Computed values

BrINaTl (R3m) by r2SCAN+rVV10 -> splitting of the top two valence bands 0.31 eV
BCoNZr (P4/nmm) by r²SCAN -> unscreened plasma frequency 4.30 eV, RMS Fermi velocity 3.48 ×10⁵ m/s, product of resistivity and mean free path 10.2 ×10⁻¹⁶ Ω m², lowest Drude plasma frequency 4.25 eV, ħω_p (max) 4.32 eV, ρ × λ (best axis) 9.97 ×10⁻¹⁶ Ω m²
LaIrSnH2 (P63/mmc) by r²SCAN -> formation energy per atom -0.72 eV atom⁻¹
C15H11AgCl3N5O3 (P-1) by r2SCAN+rVV10 -> bulk/shear modulus ratio 2.81, longitudinal acoustic velocity 3.82 km/s, transverse elastic wave velocity v_t 1.88 km/s, average elastic wave velocity v_m 2.11 km/s, characteristic Debye temperature Θ 281 K, κ_L,min 0.85 W m⁻¹ K⁻¹
barium zirconium titanium oxide (Ba2ZrTiO6) (Fm-3m) by r²SCAN -> K_0 172 GPa
yttrium aluminum germanide (YAl3Ge3) (R-3) by r²SCAN -> avg. Bader vol. (Y) 16.2 Å³, avg. Bader vol. (Al) 9.1 Å³, avg. Bader vol. (Ge) 36.6 Å³
magnesium cadmium telluride (MgCd3Te4) (P-43m) by r2SCAN shifted to the HSE06 gap + spin-orbit coupling -> optical absorption coefficient for vertical transitions at a wavelength of 589 nm 3.1 per μm, ideal solar cell efficiency for a 0.5 μm thick absorber with direct absorption only 25.5 %
ScZn4 (I4/mmm) by r²SCAN -> reflectivity (450 nm) 49 %, reflectivity (550 nm) 48 %, reflectivity (633 nm) 57 %, reflectivity (650 nm) 59 %
potassium cadmium uranium selenide (K2CdU2Se6) (C2/m) by r2SCAN+rVV10 -> magnetic moment 0.36 μB per atom
cesium rubidium tungsten sulfide (Cs3RbW2S8) (P-3m1) by r2SCAN+rVV10 shifted to the HSE06 gap -> direct absorption onset at α = 1 μm⁻¹ 3.18 eV, calculated optical absorption onset relative to E_g 0.14 eV, direct absorption onset at α = 10 μm⁻¹ 3.25 eV, optical absorption coefficient for vertical transitions at a wavelength of 589 nm 0.00 per μm, ideal solar cell efficiency for a 0.5 μm thick absorber with direct absorption only 3.0 %
Sr2NiPtIn4 intermetallic (Amm2) by r²SCAN -> real relative permittivity (n² − k²) at 633 nm -0.59, imaginary part of the dielectric function at 633 nm 15
palladium gold antimonide (Pd6Au5Sb) (Immm) by r²SCAN -> real relative permittivity (n² − k²) at 633 nm -8.5, imaginary part of the dielectric function at 633 nm 17